Calculated properties

Ti3Pd4 (I4/mmm) by r2SCAN => B_0 169 GPa
trigonal Ni₄O₉Ta₂ (P3̄c1, No. 165) by r2SCAN => B_0 195 GPa